{"formula": "calcium zirconium tin nitride Ca₂ZrSnN₄", "sg": "No. 10", "case": "external pressure of 4 GPa", "xc": "HSE12s", "mean atomic volume [Å³ per atom]": 13}
{"formula": "AgCo₂Al₃ intermetallic", "sg": "No. 123", "xc": "HISS", "mean atomic volume [Å³ per atom]": 13}
{"formula": "Ta2AgCl12", "sg": "P-1", "xc": "r2SCAN+D3(BJ)", "mean atomic volume [Å³ per atom]": 25}
{"formula": "wolframite-type NiMoO₄", "case": "-1% biaxial strain parallel to (010)", "xc": "r2SCAN", "remark": "not the ground state", "mean atomic volume [Å³ per atom]": 10}